Q: What does TM give for Na substituting for Pd in PdSe2 (space group Pa-3) (1 in 8)?
A: The density of states within about 0.4 eV of the Fermi energy is 0.548 states/eV per atom.

Q: What does MGGAC give for silicon replacing arsenic (Si_As) in In2AlN2As (space group P3m1) (1 of 4 replaced)?
A: The density of states within about 0.4 eV of the Fermi energy is 0.109 states/eV per atom.

Q: What does BLYP give for Nb3Au (space group Pm-3n)?
A: The density of states within about 0.4 eV of the Fermi energy is 1.258 states/eV per atom.

Q: What does vdW-DF3-opt2 give for Ta5Pt3 (space group Cmmm)?
A: The density of states within about 0.4 eV of the Fermi energy is 0.776 states/eV per atom.

Task: estimate the r2SCAN+rVV10+SOC result for Pd7Au5 (space group C2/m).
Answer: density of states within about 0.4 eV of the Fermi energy 1.130 states/eV per atom

Task: estimate the DFT-PBEsol result for barium replacing lanthanum (Ba_La) (8-fold site) in La4CuO7 (space group C2/m) (1 of 12 replaced).
Answer: density of states within about 0.4 eV of the Fermi energy 0.103 states/eV per atom

Task: estimate the DFT-r2SCAN result for Hf substituting for Sc in ScTiMn4 (space group F-43m) (1 in 4) (remark: doubtful).
Answer: density of states within about 0.4 eV of the Fermi energy 0.742 states/eV per atom, spin polarization near E_F 40.34 %, net spin magnetization integrated over the cell 14.63 μ_B and highest spin moment of any atom 1.524 μ_B

Task: estimate the DFT-r2SCAN result for ruthenium replacing cobalt (Ru_Co) (next to 8 Co) in Fe3Co5 (space group R-3m) (1 of 20 replaced).
Answer: density of states within about 0.4 eV of the Fermi energy 0.642 states/eV per atom, spin polarization near E_F -54.79 %, net spin magnetization integrated over the cell 72.37 μ_B and highest spin moment of any atom 3.073 μ_B

Task: estimate the DFT-HSE06 result for zinc replacing aluminum (Zn_Al) in C11b Cr2Al (1 of 9 replaced).
Answer: density of states within about 0.4 eV of the Fermi energy 0.466 states/eV per atom

Q: What does MS-PBEl give for the neutral platinum self-interstitial (Pt_i) in Pt2BiSb (space group P-6m2) (32-atom host supercell)?
A: The density of states within about 0.4 eV of the Fermi energy is 0.494 states/eV per atom.

Q: What does DFT-PBEsol give for Hf3Zr4Sc5Co2Bi4 (space group Amm2)?
A: The density of states within about 0.4 eV of the Fermi energy is 0.867 states/eV per atom and the mixing energy relative to Hf4Zr2CoBi2 and Zr2Sc4CoBi2 in the Amm2 structure is 35.23 meV/atom.

Task: estimate the DFT-PBEsol result for sulfur replacing oxygen (S_O) in Sr2ZrAlO6 (space group I4/mmm) (1 of 18 replaced).
Answer: density of states within about 0.4 eV of the Fermi energy 0.478 states/eV per atom

Task: estimate the PBEsol+SOC result for germanium replacing carbon (Ge_C) (next to 3 Hf and 3 V) in Hf2VC3 (space group P-3m1) (1 of 12 replaced).
Answer: density of states within about 0.4 eV of the Fermi energy 0.357 states/eV per atom

Task: estimate the DFT-PBEsol result for Ba2Au3CuAs4 (space group C222).
Answer: density of states within about 0.4 eV of the Fermi energy 0.355 states/eV per atom

Q: What does DFT (LDA) give for Sr5Cu3 (space group Fmmm)?
A: The density of states within about 0.4 eV of the Fermi energy is 0.691 states/eV per atom.

Q: What does PBEsol+SOC give for Fe2Ir2Rh2Pt3 (space group Cm) (remark: not the ground state)?
A: The density of states within about 0.4 eV of the Fermi energy is 1.158 states/eV per atom, the highest spin moment of any atom is 2.760 μ_B and the magnitude of the largest atomic orbital magnetic moment is 0.096 μ_B.

Q: What does SCAN+rVV10 give for neutral antisite tantalum on the molybdenum sublattice (Ta_Mo) in Ta2MoN3 (space group P-62m) (36-atom host supercell) (remark: doubtful: the cells may differ in a second way, such as a distortion that only some of them made, so their differences needn't come from the stated change)?
A: The density of states within about 0.4 eV of the Fermi energy is 0.282 states/eV per atom.

Q: What does TASK give for bismuth replacing yttrium (Bi_Y) in YTaN2 (space group Pnma) (1 of 8 replaced)?
A: The density of states within about 0.4 eV of the Fermi energy is 0.165 states/eV per atom.

Task: estimate the DFT-HSE06 result for Pd4In3 (space group R-3).
Answer: density of states within about 0.4 eV of the Fermi energy 0.293 states/eV per atom

Task: estimate the WC result for Pt2Pd5Al (space group Pbam).
Answer: density of states within about 0.4 eV of the Fermi energy 1.057 states/eV per atom

Q: What does r2SCAN+D3(BJ)-ATM give for Al substituting for Ga in Sr2RuGa (space group R3m) (14.3% Al)?
A: The density of states within about 0.4 eV of the Fermi energy is 0.651 states/eV per atom.

Q: What does DFT-r2SCAN give for the neutral carbon interstitial (C_i) in Sr3LaFe4O12 (space group Im-3m) (40-atom host supercell)?
A: The density of states within about 0.4 eV of the Fermi energy is 0.248 states/eV per atom, the spin polarization near E_F is -36.40 % and the highest spin moment of any atom is 3.685 μ_B.

Q: What does DFT (LDA) give for Fe substituting for Ti in Ti2InN (space group P63/mmc) (1 in 16)?
A: The density of states within about 0.4 eV of the Fermi energy is 0.558 states/eV per atom, the spin polarization near E_F is -6.25 %, the net spin magnetization integrated over the cell is 2.608 μ_B and the highest spin moment of any atom is 2.298 μ_B.

Q: What does vdW-DF-cx give for Pt2Si3 (space group P63/mmc)?
A: The density of states within about 0.4 eV of the Fermi energy is 0.285 states/eV per atom.

Task: estimate the DFT-PBEsol result for Mg3InO (space group Pm-3m).
Answer: density of states within about 0.4 eV of the Fermi energy 0.314 states/eV per atom and highest Γ-point phonon frequency of the simulation cell 309.2 1/cm

Q: What does DFT-PBEsol give for a neutral O vacancy (site 5 of 8) in HfNbTi2O8 (space group Pmm2) (24-atom cell)?
A: The density of states within about 0.4 eV of the Fermi energy is 0.359 states/eV per atom.

Task: estimate the DFT-HSE06 result for nickel replacing lithium (Ni_Li) in Li2MgIn (space group Fm-3m) (1 of 16 replaced).
Answer: density of states within about 0.4 eV of the Fermi energy 0.263 states/eV per atom

Task: estimate the DFT-PBEsol result for the neutral antimony self-interstitial (Sb_i) in scandium antimonide (ScSb) (space group P63/mmc) (32-atom host supercell).
Answer: density of states within about 0.4 eV of the Fermi energy 0.331 states/eV per atom

Q: What does DFT-r2SCAN give for mercury replacing aluminum (Hg_Al) in Rh3Al (space group I4/mmm) (1 of 8 replaced)?
A: The density of states within about 0.4 eV of the Fermi energy is 0.818 states/eV per atom.

Q: What does DFT-PBEsol give for Sc substituting for Ni in LaNiO3 (space group R-3c) (1 in 8)?
A: The density of states within about 0.4 eV of the Fermi energy is 0.303 states/eV per atom, the spin polarization near E_F is -5.11 %, the net spin magnetization integrated over the cell is 0.955 μ_B and the highest spin moment of any atom is 0.140 μ_B.

Q: What does SOGGA give for a neutral germanium monovacancy (V_Ge) in tantalum digermanide (TaGe2) (space group P3112) (27-atom host supercell)?
A: The density of states within about 0.4 eV of the Fermi energy is 0.333 states/eV per atom.

Task: estimate the r2SCAN+SOC result for neutral antisite zinc on the magnesium sublattice (Zn_Mg) (site 1 of 2) in Mg4LaZn8 (space group C2/m) (26-atom host supercell).
Answer: density of states within about 0.4 eV of the Fermi energy 0.275 states/eV per atom